First-principles data

DFT-r2SCAN run on orthorhombic manganese cobalt germanide Mn2Co3Ge (space group Cmmm, orthorhombic) finished: elastic constant (C11) = 342 GPa, elastic constant (C12) = 71.0 GPa, elastic constant (C13) = 135 GPa, elastic constant (C22) = 330 GPa, elastic constant (C23) = 121 GPa, elastic constant (C33) = 276 GPa
DFT-r2SCAN run on rhombohedral lanthanum scandium selenide LaScSe2 (space group R-3m, rhombohedral) finished: elastic constant (C11) = 124 GPa, elastic constant (C12) = 38.4 GPa, elastic constant (C13) = 70.6 GPa, elastic constant (C33) = 106 GPa, elastic constant (C44) = 62.4 GPa, elastic constant (C14) = 26.9 GPa
DFT-r2SCAN run on monoclinic Li2B2Se5 (space group C2/c, monoclinic) finished: elastic constant (C11) = 86.0 GPa, elastic constant (C12) = 29.8 GPa, elastic constant (C13) = 22.6 GPa, elastic constant (C22) = 74.1 GPa, elastic constant (C23) = 27.5 GPa, elastic constant (C33) = 98.8 GPa
r2SCAN+U run on triclinic chromium zirconium oxide CrZrO4 (space group P1, triclinic) finished: elastic constant (C24) = 6.6 GPa, elastic constant (C25) = -1.9 GPa, elastic constant (C26) = 1.2 GPa, elastic constant (C34) = 0.6 GPa, elastic constant (C35) = 0.3 GPa, elastic constant (C36) = -1.7 GPa
r2SCAN+U run on Sr2Mo2O5N (space group Pmmm) finished: elastic constant (C44) = 79.3 GPa, elastic constant (C55) = 85.6 GPa, elastic constant (C66) = 85.0 GPa
r2SCAN+rVV10 run on moschelite (mercurous iodide) finished: elastic constant (C11) = 17.3 GPa, elastic constant (C12) = 16.9 GPa, elastic constant (C13) = 13.5 GPa, elastic constant (C33) = 115 GPa, elastic constant (C44) = 6.9 GPa, elastic constant (C66) = 16.7 GPa
DFT-r2SCAN run on orthorhombic tin iridium oxide SnIrO4 (space group Cmmm, orthorhombic) finished: elastic constant (C11) = 511 GPa, elastic constant (C12) = 26.2 GPa, elastic constant (C13) = 165 GPa, elastic constant (C22) = 410 GPa, elastic constant (C23) = 167 GPa, elastic constant (C33) = 541 GPa
DFT-r2SCAN run on tetragonal calcium scandium platinum germanide Ca2ScPt7Ge3 (space group I-4m2, tetragonal) finished: elastic constant (C11) = 196 GPa, elastic constant (C12) = 112 GPa, elastic constant (C13) = 115 GPa, elastic constant (C33) = 184 GPa, elastic constant (C44) = 42.9 GPa, elastic constant (C66) = 68.0 GPa
DFT-r2SCAN run on orthorhombic thallium iron selenide TlFe2Se2 (space group Cmcm, orthorhombic) finished: elastic constant (C44) = 18.4 GPa, elastic constant (C55) = 20.5 GPa, elastic constant (C66) = 15.9 GPa
DFT-r2SCAN run on cubic Al4La17Ge9N33 (space group F-43m, cubic) finished: elastic constant (C11) = 213 GPa, elastic constant (C12) = 97.8 GPa, elastic constant (C44) = 57.9 GPa
r2SCAN+U run on monoclinic strontium cobalt ruthenium oxide Sr2CoRuO6 (space group C2/m, monoclinic) finished: elastic constant (C11) = 237 GPa, elastic constant (C12) = 118 GPa, elastic constant (C13) = 95.2 GPa, elastic constant (C22) = 243 GPa, elastic constant (C23) = 122 GPa, elastic constant (C33) = 334 GPa
DFT-r2SCAN run on tetragonal intermetallic Fe5Rh2Pt (space group I4/mmm, tetragonal) finished: elastic constant (C11) = 328 GPa, elastic constant (C12) = 108 GPa, elastic constant (C13) = 172 GPa, elastic constant (C33) = 254 GPa, elastic constant (C44) = 109 GPa, elastic constant (C66) = 46.5 GPa
DFT-r2SCAN run on Rb2Sr(SeO4)2 (space group R-3m) finished: elastic constant (C11) = 66.5 GPa, elastic constant (C12) = 35.1 GPa, elastic constant (C13) = 24.6 GPa, elastic constant (C33) = 74.9 GPa, elastic constant (C44) = 21.9 GPa, elastic constant (C14) = -2.4 GPa
DFT-r2SCAN run on L12 Au3Cu finished: elastic constant (C11) = 178 GPa, elastic constant (C12) = 143 GPa, elastic constant (C44) = 38.0 GPa
DFT-r2SCAN run on tetragonal intermetallic LaHfIr2Al (space group I-4m2, tetragonal) finished: elastic constant (C11) = 162 GPa, elastic constant (C12) = 126 GPa, elastic constant (C13) = 118 GPa, elastic constant (C33) = 193 GPa, elastic constant (C44) = 6.6 GPa, elastic constant (C66) = 44.1 GPa
r2SCAN+rVV10 run on monoclinic Bi2Ba2O2Se3 (space group C2/m, monoclinic) finished: elastic constant (C46) = 5.8 GPa